{"formula": "one V adatom on Si(111):Cl (one Cl on each surface Si)", "xc": "r2SCAN+rVV10", "remark": "a lower site may have been missed; the adatom is metastable, as it's lower once it enters or rearranges the surface; may depend on the cell and k-mesh", "shortest interatomic distance to Cl at the equilibrium adsorption site (lowest in energy) [Å]": 2.48, "height above the topmost atom of the clean surface at the most stable adsorption site [Å]": -1.20, "Bader partial charge at the energetically preferred site [e]": 1.16, "absolute Hirshfeld spin moment of the adatom at its most stable site [μB]": 2.63}